First-principles data

1. Mg3PtGa3Ge2 (space group P-62m): LDA electronic density of states near the Fermi level (within about 0.2 eV) 0.163 states/eV per atom
2. Al4HgIn3Zn4 (space group I4mm): r2SCAN cell volume per atom 18.8 Å³/atom